Computed values

crystal; symmetry; theory; mass per unit volume [g/cc]; formation energy with respect to competing phases [meV atom⁻¹]; E_coh per atom [eV atom⁻¹]
Ag2CrCO2F6; P-1; r²SCAN; 3.89; 27; 4.19